Simulation summary

Crystal, Symmetry, System, Method, Calculated band gap [eV], experiment
Hf2S5Te3Zr2, Pm, -, rVV10, 0.00, -
Cd3MgS3Se, Amm2, -, MN15, 3.41, -
C2TaTi3, P63/mmc, -, HISS, 0.00, -
chalcopyrite AlCuS2, -, "(110)-plane biaxial strain: +3%, cell clamped out of plane", HSE06, 2.86, "unstrained AlCuS2 (chalcopyrite, I-42d): band gap 3.5 eV (direct)"